DFT results

At the r2SCAN meta-GGA level, an O atom (bonded to 1 In, 1 Ga and 1 Zn; 2.74 Å from the defect) at interstitial H (charge +1; as a hydroxyl; nearest metals Zn at 2.4 Å, In at 2.5 Å, In at 2.7 Å, In at 2.7 Å and Zn at 3.6 Å) in low-density amorphous InGaZnO4 (5.24 g/cm³) (remark: not checked against measurements; a learned potential made the glass; without the cell's charged background, about 0.2 eV higher per unit of positive charge; with the core hole its sign may differ) shows an initial-state O 1s binding-energy shift (relative to its element's mean in the defect-free film) of 0.18 eV and an initial-state O 1s binding-energy shift (relative to the same atom without the defect) of 0.45 eV.